reaction Ru(chd)* + O* → Ru(cyclo[CH2CHCHCHCHCH])* + OH* on Ru(10-15), chd: 1,3-cyclohexadiene by optB88-vdW//rev-vdW-DF2 (remark: this method puts whole depositions too far uphill) => reaction energy (each species adsorbed separately) -0.06 eV
antiparallel bilayer of WSi2N4 in AbBcBbA BaAcAaB stacking, site order: bottom to top, uppercase = anion by rev-vdW-DF2 (remark: not checked against measurements) => valence band maximum relative to the vacuum above -5.306 eV, conduction band minimum relative to the vacuum above -3.276 eV